DFT results

At the rVV10 level, the CsCl-type MgRh (110) surface (Pm-3m, #221) (11.0 Å thick layer) (remark: doubtful) shows a N(E) within ~0.2 eV of E_F of 0.794 states/eV per atom.